First-principles data

According to HSE06, Cu on Hf's site in HfZrO4 (Pc) (polar orthorhombic phase, Hf and Zr in alternate (001) planes, charge +2, spin 3/2, about C1 symmetry, nucleus: O with 2 Hf at 2.09 to 2.14 Å, 1 O at 2.19 Å and 1 Zr at 2.19 Å, 5.66 Å from the atom with the most spin) (remark: a lower, rearranged state exists) has an isotropic ¹⁷O hyperfine coupling a of -19.7 MHz, an axial ¹⁷O hyperfine coupling b (A∥ = a + 2b) of -19.4 MHz, a quadrupole coupling eQVzz/h of ¹⁷O of -4.90 MHz, a field-gradient asymmetry η of 0.15, a net spin on the atom (in its Voronoi cell) of 0.351 electrons and a net s spin on the atom (in its PAW sphere) of 0.010 electrons.

At the r2SCAN+rVV10 level, a Mo atom (bonded to 2 O and 2 Cl, and to 2 O of the surface) of intact adsorbed MoO2Cl2 on bare a-InGaZnO$_4$ surface (surface concentration Γ = 0.86 nm⁻²) (remark: one small patch, and a learned potential made the glass; partly dissociated, with a bond stretched by over 18%; at best metastable, as a reacted form is lower) shows a shortest bond length Mo-O of 1.67 Å, a longest bond length Mo-O of 1.73 Å, a shortest bond length Mo-Cl of 2.44 Å, a longest bond length Mo-Cl of 2.66 Å, a shortest bond length Mo-O (to the surface) of 1.93 Å and a longest bond length Mo-O (to the surface) of 2.41 Å.

At the r2SCAN+rVV10//rev-vdW-DF2 level, the reaction SiH2OC(CF3)(CHC(CF3)(O))* → SiHOC(CF3)(CHC(CF3)(O))* + H* on Ru(0001) (remark: the same calculation in rev-vdW-DF2 missed its lab check) shows an activation barrier from the adsorbed reactant of 0.07 eV.

According to HSE06 (relaxed in HSE06), interstitial molecular O$_2$ in amorphous indium zinc oxide (In:Zn = 1:2) (at a site beside a void where it rests at charge 0 as a triplet O2 molecule, with O bonded to no metal, and O bonded to Zn at 2.34 Å, Zn at 2.44 Å, Fermi level at the conduction band minimum, against O2 gas) (remark: a learned potential made the glass; not checked against measurements, and a related check on crystals missed; without dispersion; one site in one model; includes a lasting rearrangement of the glass) has a formation energy (charge 0) of 1.47 eV.

At the DD-RSH-CAM + a hydrogenic model with r2SCAN's band mass level, the As$_\text{i}$ defect in tetragonal GeO$_2$ (remark: a lower state may be missing; the host's gap may be too wide; this method missed its lab check) shows a transition level above valence band (+1/0) of 5.21 eV and a transition level below conduction band (+1/0) of 0.02 eV.

According to B3LYP-D4/C-PCM with no outer waters, [Pt(OH)$_6$]²⁻ in aqueous solution (singlet octahedral complex) has a bond length from Pt to hydroxide of 2.026 Å.

According to HSE06 on r2SCAN+rVV10 geometries, polar o-ZrO$_2$ with 6.25% of the cations replaced by Al and 1.56% of the O sites left vacant as compensation (in-plane lattice fixed to the polar phase's (001) plane at +2% biaxial strain, most stable orientation of this phase, one Zr$_{30}$Al$_2$O$_{63}$ special quasirandom structure) (remark: not checked against measurements) has a theoretical band gap (counting any defect levels) of 5.09 eV.

According to RPBE, 4-atom Ti cluster on the Ta(110) surface (adsorbed without reacting with the surface) (remark: the same calculation in r2SCAN+rVV10 missed its lab check; its magnetic state differs between methods) has an energy of the heaped or upright form less the flat-lying form of 2.42 eV.